With rev-vdW-DF2, we obtain for WNbS2Te2 in P3m1 (-3% uniaxial strain along [11-20], other dimensions held) a density of states at the Fermi energy of 0.904 states/eV per atom, an energy relative to the unstrained structure of 9.656 meV/atom and an axial stress under uniaxial loading (tensile positive) of -4.452 GPa.
Calculations on calcium zirconium silicide (CaZrSi2) in #38 (+2% biaxial strain in the (001) plane) with GGA-PBE yield a density of states at the Fermi energy of 0.499 states/eV per atom and a Fermi-surface average of vF of 3.984 10⁵ m/s.
Calculations on gallium arsenide (GaAs) in #194 (at 4 GPa) with GGA-PBEsol yield a density of states at the Fermi energy of 0.389 states/eV per atom.
With r²SCAN, we obtain for lanthanum titanium iron oxide (La2TiFeO6) in #123 (at 5 GPa) a density of states at the Fermi energy of 0.314 states/eV per atom and a spin polarization near the Fermi level of -43.22 %.
With RPBE, we obtain for TaV2 intermetallic in #227 (on the lattice of ZrV2) a density of states at the Fermi energy of 2.026 states/eV per atom.
With r²SCAN, we obtain for sodium scandium bismuth arsenide (NaScBi2As2) in #6 (on the lattice of NaScBi2Sb2) (remark: doubtful) a density of states at the Fermi energy of 0.478 states/eV per atom.
Calculations on bcc Sn in Im-3m (at 0.5 GPa) with SCAN yield a density of states at the Fermi energy of 0.567 states/eV per atom and a Fermi-surface average of vF of 15.37 10⁵ m/s.
With r²SCAN, we obtain for fcc Pd a density of states at the Fermi energy of 2.349 states/eV per atom, a Fermi-surface average of vF of 2.665 10⁵ m/s, a modulus of rigidity (Hill average) of 42.70 GPa, an E_VRH of 118.9 GPa, a C11 of 214.9 GPa and a C12 of 169.2 GPa. Measurements on Pd (Fm-3m) find a shear modulus of 50 GPa (fcc, 298 K, annealed), a Young's modulus of 121 GPa (fcc, 293 K, dynamic), a C11 of 234.1 GPa (fcc, 0 K) and a C12 of 176.04 GPa (fcc, single crystal, 300 K, adiabatic).
With WC, we obtain for PtPdZn2 intermetallic in #47 a density of states at the Fermi energy of 0.196 states/eV per atom and a Fermi-surface average of vF of 11.41 10⁵ m/s.
Calculations on BMnN2 in #187 with LDA yield a density of states at the Fermi energy of 0.232 states/eV per atom and a Fermi-surface average of vF of 0.886 10⁵ m/s.
Calculations on zirconium titanium silicide (ZrTiSi2) in #26 with GGA-PBEsol (remark: doubtful) yield a density of states at the Fermi energy of 0.281 states/eV per atom.
With GGA-PBE, we obtain for GeSiTa in #107 a density of states at the Fermi energy of 0.281 states/eV per atom and a Fermi-surface average of vF of 7.797 10⁵ m/s.